Calculated properties

RPBE run on pseudomorphic Al on Pt(100) (remark: the same calculation in r2SCAN+rVV10 missed its lab check on wetting) finished: energy cost per film atom of growing monolayer 1 from strain-free bulk metal (negative when wetting is favoured) = -1.23 eV, incremental formation energy per atom of layer 2 vs. unstrained bulk metal = -0.28 eV, incremental formation energy per atom of layer 3 vs. unstrained bulk metal = -0.01 eV, change in surface energy on adding the first monolayer, relative to the bulk metal = -2.48 J/m2, binding energy per atom of the first monolayer relative to free atoms (positive = bound) = 4.39 eV, burial energy per atom of the first monolayer, below the substrate's top layer = -1.49 eV
rev-vdW-DF2 run on Re grown pseudomorphically on monolayer MoS2 (remark: the same calculation in r2SCAN+rVV10 missed its lab check on wetting) finished: energy cost per film atom of growing monolayer 1 from strain-free bulk metal (negative when wetting is favoured) = 3.53 eV, incremental formation energy per atom of layer 2 vs. unstrained bulk metal = -0.30 eV, incremental formation energy per atom of layer 3 vs. unstrained bulk metal = 0.91 eV, change in surface energy on adding the first monolayer, relative to the bulk metal = 6.50 J/m2, binding energy per atom of the first monolayer relative to free atoms (positive = bound) = 4.55 eV
rev-vdW-DF2 run on pseudomorphic Ir on Rh(100) (remark: the same calculation in r2SCAN+rVV10 missed its lab check on wetting) finished: energy cost per film atom of growing monolayer 1 from strain-free bulk metal (negative when wetting is favoured) = 0.21 eV, incremental formation energy per atom of layer 2 vs. unstrained bulk metal = -0.01 eV, incremental formation energy per atom of layer 3 vs. unstrained bulk metal = 0.02 eV, change in surface energy on adding the first monolayer, relative to the bulk metal = 0.46 J/m2, binding energy per atom of the first monolayer relative to free atoms (positive = bound) = 7.50 eV, burial energy per atom of the first monolayer, below the substrate's top layer = -0.28 eV
r2SCAN+rVV10 run on pseudomorphic titanium on rhodium (111) (remark: this method missed its lab check on wetting; the slab's magnetism may be an artefact) finished: energy cost per film atom of growing monolayer 1 from strain-free bulk metal (negative when wetting is favoured) = -0.41 eV, incremental formation energy per atom of layer 2 vs. unstrained bulk metal = 0.13 eV, incremental formation energy per atom of layer 3 vs. unstrained bulk metal = 0.24 eV, change in surface energy on adding the first monolayer, relative to the bulk metal = -1.05 J/m2, binding energy per atom of the first monolayer relative to free atoms (positive = bound) = 5.28 eV, burial energy per atom of the first monolayer, below the substrate's top layer = -0.99 eV
RPBE run on pseudomorphic niobium on iridium (110) (remark: the same calculation in r2SCAN+rVV10 missed its lab check on wetting) finished: energy cost per film atom of growing monolayer 1 from strain-free bulk metal (negative when wetting is favoured) = -0.98 eV, incremental formation energy per atom of layer 2 vs. unstrained bulk metal = 0.33 eV, incremental formation energy per atom of layer 3 vs. unstrained bulk metal = 0.17 eV, change in surface energy on adding the first monolayer, relative to the bulk metal = -1.46 J/m2, binding energy per atom of the first monolayer relative to free atoms (positive = bound) = 7.36 eV, burial energy per atom of the first monolayer, below the substrate's top layer = -0.51 eV
RPBE run on pseudomorphic gold on iridium (100) (remark: the same calculation in r2SCAN+rVV10 missed its lab check on wetting) finished: energy cost per film atom of growing monolayer 1 from strain-free bulk metal (negative when wetting is favoured) = -0.48 eV, incremental formation energy per atom of layer 2 vs. unstrained bulk metal = 0.02 eV, incremental formation energy per atom of layer 3 vs. unstrained bulk metal = 0.06 eV, change in surface energy on adding the first monolayer, relative to the bulk metal = -1.03 J/m2, binding energy per atom of the first monolayer relative to free atoms (positive = bound) = 2.94 eV, burial energy per atom of the first monolayer, below the substrate's top layer = 1.58 eV
r2SCAN+rVV10 run on pseudomorphic vanadium on rhodium (110) (remark: this method missed its lab check on wetting; the slab's magnetism may be an artefact) finished: energy cost per film atom of growing monolayer 1 from strain-free bulk metal (negative when wetting is favoured) = -0.88 eV, incremental formation energy per atom of layer 2 vs. unstrained bulk metal = 0.40 eV, incremental formation energy per atom of layer 3 vs. unstrained bulk metal = -0.22 eV, change in surface energy on adding the first monolayer, relative to the bulk metal = -1.39 J/m2, binding energy per atom of the first monolayer relative to free atoms (positive = bound) = 5.79 eV, burial energy per atom of the first monolayer, below the substrate's top layer = -0.30 eV
DFT-PBEsol run on pseudomorphic nickel on palladium (100) (remark: the same calculation in r2SCAN+rVV10 missed its lab check on wetting) finished: energy cost per film atom of growing monolayer 1 from strain-free bulk metal (negative when wetting is favoured) = 0.38 eV, incremental formation energy per atom of layer 2 vs. unstrained bulk metal = 0.06 eV, incremental formation energy per atom of layer 3 vs. unstrained bulk metal = 0.14 eV, change in surface energy on adding the first monolayer, relative to the bulk metal = 0.81 J/m2, binding energy per atom of the first monolayer relative to free atoms (positive = bound) = 5.08 eV, burial energy per atom of the first monolayer, below the substrate's top layer = -0.41 eV
r2SCAN+rVV10 run on pseudomorphic Rh on Mo(100) (remark: this method missed its lab check on wetting; the slab's magnetism may be an artefact) finished: energy cost per film atom of growing monolayer 1 from strain-free bulk metal (negative when wetting is favoured) = -0.78 eV, change in surface energy on adding the first monolayer, relative to the bulk metal = -1.27 J/m2, binding energy per atom of the first monolayer relative to free atoms (positive = bound) = 6.57 eV, burial energy per atom of the first monolayer, below the substrate's top layer = 1.27 eV
DFT-PBEsol run on pseudomorphic Pd on Ag(111) (remark: the same calculation in r2SCAN+rVV10 missed its lab check on wetting) finished: energy cost per film atom of growing monolayer 1 from strain-free bulk metal (negative when wetting is favoured) = 0.20 eV, incremental formation energy per atom of layer 2 vs. unstrained bulk metal = 0.18 eV, incremental formation energy per atom of layer 3 vs. unstrained bulk metal = 0.04 eV, change in surface energy on adding the first monolayer, relative to the bulk metal = 0.45 J/m2, binding energy per atom of the first monolayer relative to free atoms (positive = bound) = 4.25 eV, burial energy per atom of the first monolayer, below the substrate's top layer = -0.31 eV
rev-vdW-DF2 run on pseudomorphic zirconium on magnesium (0001) (remark: the same calculation in r2SCAN+rVV10 missed its lab check on wetting) finished: energy cost per film atom of growing monolayer 1 from strain-free bulk metal (negative when wetting is favoured) = 0.79 eV, incremental formation energy per atom of layer 2 vs. unstrained bulk metal = -0.14 eV, incremental formation energy per atom of layer 3 vs. unstrained bulk metal = 0.01 eV, change in surface energy on adding the first monolayer, relative to the bulk metal = 1.44 J/m2, binding energy per atom of the first monolayer relative to free atoms (positive = bound) = 5.56 eV, burial energy per atom of the first monolayer, below the substrate's top layer = -0.47 eV
r2SCAN+rVV10 run on pseudomorphic cobalt on ruthenium (0001) (remark: this method missed its lab check on wetting; the reference is hcp Co, though this method puts fcc lower) finished: energy cost per film atom of growing monolayer 1 from strain-free bulk metal (negative when wetting is favoured) = 0.04 eV, incremental formation energy per atom of layer 2 vs. unstrained bulk metal = 0.11 eV, incremental formation energy per atom of layer 3 vs. unstrained bulk metal = 0.18 eV, change in surface energy on adding the first monolayer, relative to the bulk metal = 0.10 J/m2